DFT results

Formula	Space group	Case	Method	Result
CaTlSCl	-	sheet, parallel-stacked bilayer, Tl on top of Ca	LDA	calculated lowest direct bandgap 1.332 eV
rhombohedral intermetallic FeCoPt6	R-3m	superlattice period 2 + 2	PBEsol+DMFT	largest local d moment surviving at long times in the paramagnet 2.896 Bohr magnetons; largest instantaneous d-electron local moment 3.047 Bohr magnetons